Calculated properties

- Pb2Cd3(SeO3)4I2 (P2/c): r2SCAN n-type DOS effective mass 0.54 m0, conduction-band effective DOS at 300 K 1e+19 cm^-3, gap to the next-higher conduction band 0.32 eV, effective hole mass 4.1 m0, mdh* 5.5 m0, NV (300 K) 3.2e+20 cm^-3
- PuCsP2S7 (P21/c, #14): r2SCAN+rVV10 n-type DOS effective mass 12 m0, conduction-band effective DOS at 300 K 1e+21 cm^-3, spacing of the two lowest conduction bands in the spin channel of the CBM 0.00 eV, energy offset to the CBM of the other spin channel 1.03 eV, mdh* 11 m0, NV (300 K) 8.7e+20 cm^-3
- TlBr2 (I41/a, #88): r2SCAN+rVV10 n-type DOS effective mass 2.1 m0, conduction-band effective DOS at 300 K 7.6e+19 cm^-3, gap to the next-higher conduction band 0.51 eV, effective hole mass 3.6 m0, mdh* 6.3 m0, NV (300 K) 4e+20 cm^-3
- La3ZnGaSe7 (P63): r2SCAN+rVV10 n-type DOS effective mass 1.0 m0, conduction-band effective DOS at 300 K 2.6e+19 cm^-3, gap to the next-higher conduction band 0.33 eV, effective hole mass 0.74 m0, mdh* 0.95 m0, NV (300 K) 2.3e+19 cm^-3
- C16H14BrNO4 (P21): r2SCAN+rVV10 n-type DOS effective mass 12 m0, conduction-band effective DOS at 300 K 1.1e+21 cm^-3, gap to the next-higher conduction band 0.00 eV, effective hole mass 9.3 m0, mdh* 13 m0, NV (300 K) 1.1e+21 cm^-3
- PaCs2TeI5 (I4mm, #107): r2SCAN+rVV10 n-type DOS effective mass 26 m0, conduction-band effective DOS at 300 K 3.4e+21 cm^-3, gap to the next-higher conduction band 0.10 eV, effective hole mass 1.3 m0, mdh* 2.6 m0, NV (300 K) 1.1e+20 cm^-3
- GdRbSeS (R3m, #160): r2SCAN+rVV10 n-type DOS effective mass 1.1 m0, conduction-band effective DOS at 300 K 3e+19 cm^-3, spacing of the two lowest conduction bands in the spin channel of the CBM 0.26 eV, effective hole mass 0.92 m0, mdh* 1.7 m0, NV (300 K) 5.6e+19 cm^-3
- Fe2Ca3O5Br2 (I4/mmm, #139): r2SCAN+U+rVV10 n-type DOS effective mass 28 m0, conduction-band effective DOS at 300 K 3.7e+21 cm^-3, spacing of the two lowest conduction bands in the spin channel of the CBM 0.00 eV, effective hole mass 1.1 m0, mdh* 4.1 m0, NV (300 K) 2.1e+20 cm^-3
- stillwellite-type PrSiBO5 (P31, #144): r2SCAN n-type DOS effective mass 3.0 m0, conduction-band effective DOS at 300 K 1.3e+20 cm^-3, gap to the next-higher conduction band 0.00 eV, effective hole mass 2.6 m0, mdh* 9.1 m0, NV (300 K) 6.9e+20 cm^-3
- C16H20S2 (C2221, #20): r2SCAN+rVV10 n-type DOS effective mass 3.2 m0, conduction-band effective DOS at 300 K 1.4e+20 cm^-3, gap to the next-higher conduction band 0.00 eV, effective hole mass 9.3 m0, mdh* 8.8 m0, NV (300 K) 6.5e+20 cm^-3
- WCr4F12 (I4/mmm, #139): r2SCAN+U n-type DOS effective mass 0.93 m0, conduction-band effective DOS at 300 K 2.2e+19 cm^-3, spacing of the two lowest conduction bands in the spin channel of the CBM 0.66 eV, energy offset to the CBM of the other spin channel 0.78 eV, effective hole mass 2.1 m0, mdh* 2.8 m0
- UFr2Br6 (Fm-3m, #225): r2SCAN+U n-type DOS effective mass 8.2 m0, conduction-band effective DOS at 300 K 5.8e+20 cm^-3, spacing of the two lowest conduction bands in the spin channel of the CBM 0.01 eV, energy offset to the CBM of the other spin channel 1.01 eV, effective hole mass 8.8 m0, mdh* 3.7 m0